GW (G₀W₀@PBE) gives Mg3SeTe2 (P3m1) (+1% (0001) biaxial strain) a calculated energy gap of 3.11 eV.